Computed values

Crystal; Space group; Case; Functional; Calculated electronic band gap [eV]
AsTaF8; Cmmm; at 2 GPa; r2SCAN+rVV10; 2.9
hexagonal ScIn₂GaO₆; P6̄m2; P = 2 GPa; HSEsol; 3.2